Simulation summary

Formula	Space group	Case	lab value	Theory	Remark	Result
Nb4Cr	R-3m	-	-	r2SCAN	without LO-TO splitting	highest-frequency Γ mode without LO–TO splitting 230 cm⁻¹
monoclinic LiCuGa₂Se₂S₂	C2, No. 5	(010) biaxial strain, ε∥ = +2.4%, ε⊥ = 0	-	r2SCAN	-	minimum optical phonon frequency ω_min at the Γ point (imaginary modes negative) 74.98 cm⁻¹
Rb3NbO4	Imm2	-	-	PBEsol	-	conduction-band effective mass 0.58 m0
ε-Bi₂O₃	Pccn, No. 56	(100) biaxial strain, ε∥ = +3%, ε⊥ = 0	Bi2O3 (phase not stated): band gap 2.8 eV (n-type electrode)	r2SCAN	-	theoretical Eg 2.78 eV
monoclinic ordered MoS₁.₅Se₀.₅	Pm, No. 6	-	-	r²SCAN+rVV10	-	minimum optical phonon frequency ω_min at the Γ point (imaginary modes negative) 133.1 cm⁻¹
tetragonal PtCu₂In	P4/mmm, No. 123	-	-	HSE06	-	theoretical Eg 0.00 eV
PtNi3	R-3m	-	-	SOGGA	-	atomic volume 11.8 Å³ per atom
CuAl2-type Cr₂B	-	-	-	rMS-RPBEl	-	electronic DOS in a window of about ±0.4 eV centered on the Fermi energy 0.766 states/eV per atom
rhombohedral Ti₂V₃Cr	R-3m, No. 166	-	-	PBEsol	-	E_f 0.01 eV per atom
tetragonal AuCuIn₄	I422, No. 97	-	-	r2SCAN	-	E_f -0.10 eV per atom
trigonal Sn₂GeSi₉	P3m1, No. 156	-	-	rMS-RPBEl	-	electronic DOS in a window of about ±0.4 eV centered on the Fermi energy 0.102 states/eV per atom
rhombohedral Ga₄PBi₃	R3m, No. 160	-	-	r2SCAN	-	volumetric mass density 6.721 g/cm3; average distance from each atom to its closest neighbor 2.598 Å; lattice parameter a 4.338 Å; c-axis length 42.61 Å; average nearest-neighbor distance at the 4-coordinate Bi site 2.708 Å